alpha-Al$_{2}$O$_{3}$, Ag incorporated on the Al sublattice, charge -1, spin 1/2, about C1 symmetry, nucleus: Ag with 6 O at 2.02 to 2.31 Å, part of the defect and with the most spin by r2SCAN on HSE06 geometries (remark: transition-metal guests' couplings missed their lab check; the orbital term is left out, and may be large) → isotropic ¹⁰⁷Ag hyperfine coupling a 86.0 MHz, axial ¹⁰⁷Ag hyperfine coupling b (A∥ = a + 2b) -32.8 MHz
B4 ZnO, vacancy–Ag defect pair (V$_{\mathrm{Zn}}$–Ag$_{\mathrm{Zn}}$), charge -2, spin 1/2, about Cs symmetry, nucleus: Ag with 4 O at 1.97 to 2.39 Å, part of the defect and with the most spin by DD-PBE0 on HSE06 geometries (remark: transition-metal guests' couplings missed their lab check; the orbital term is left out, and may be large) → isotropic ¹⁰⁷Ag hyperfine coupling a -149 MHz, axial ¹⁰⁷Ag hyperfine coupling b (A∥ = a + 2b) -31.3 MHz